Calculated properties

trigonal YF3 (space group P31c) by r2SCAN0 -> calculated direct band gap 11.53 eV, density 5.37 g/cm3, energy relative to the most stable decomposition products 26 meV atom⁻¹ [experiment: YF3 (Pnma): density = 5.07 g/cm³]
orthorhombic K2PdO2 (space group Immm) by r2SCAN+rVV10 -> atomic volume 15.8 Å^3/atom
trigonal Zr3Se2Br6 (space group P-3m1) by r2SCAN+rVV10 -> maximum atomic magnetic moment μ_max 0.18 μ_B, Js 0.00 T, abs(P(EF)) 0.0 %, ferromagnetic stabilization energy relative to the lowest competing magnetic order -4 meV per magnetic atom
tetragonal Mg3Ru4Sb3 (space group I4/mmm) by derived from the RPA on formation and cohesion (on PBEsol's orbitals) -> RPA-calculated energy of formation per atom of magnesium -0.99 eV
tetragonal CoCrAsO6 (space group P4_2nm) by PBE -> density 5.55 g/cm3, energy relative to the most stable decomposition products 27 meV atom⁻¹, energy of cohesion 4.76 eV per atom, D(EF) 0.22 per eV per atom
rhombohedral Cs2Zn3Al3P6 (space group R32) by r²SCAN -> heat of formation -0.58 eV per atom
In2SnTe4 (space group I-4) by r2SCAN+rVV10 -> calculated direct band gap 0.92 eV
orthorhombic Lu3BO6 (space group Cmc2_1) by PBE0 -> atomic volume 11.6 Å^3/atom